Calculated properties

TaMnIr2 [Pmmm] (at 6 GPa) was studied in GGA-PBEsol (remark: not the ground state), where its a-axis lattice constant equals 3.741 angstrom, its unit cell dimension b equals 3.845 angstrom, its c-axis length equals 3.857 angstrom, its density ρ equals 18.57 g/cm3, its ⟨d_NN⟩ equals 2.682 angstrom and its shortest bond length from Mn to its first coordination sphere equals 2.682 angstrom.